Computed values

With PBEsol at r2SCAN's lattice, we obtain for N replacing O in alpha-quartz silicon dioxide (charge state 0, C1 symmetry) a mean separation of the defect's nitrogen atom from 2 neighbouring silicon atoms of 1.706 Å.